First-principles data

## SrTa2Cl12 (space group I-42d)
mBJ results
calculated TB-mBJ direct–fundamental bandgap difference ΔE_g: 0.03 eV

## Li2CdSnTe4 (space group I-4)
mBJ results
calculated TB-mBJ direct–fundamental bandgap difference ΔE_g: 0.15 eV

## Na2BaO2 (space group P-3m1)
mBJ results
calculated TB-mBJ direct–fundamental bandgap difference ΔE_g: 0.00 eV

## SrInAsO (space group R3m)
mBJ results
calculated TB-mBJ direct–fundamental bandgap difference ΔE_g: 0.00 eV

## orthorhombic SiSe2
mBJ results
calculated TB-mBJ direct–fundamental bandgap difference ΔE_g: 0.20 eV